Simulation summary

At the r2SCAN level, a La-for-Y substitution (LaY) (next to 6 S) in trigonal Y3SeS2 (P-3m1) (substituted fraction x = 1/12) shows a ΔE_sub of -0.26 eV. According to OFR2, rock-salt neptunium arsenide has a magnetic moment of 1.89 μ_B/atom.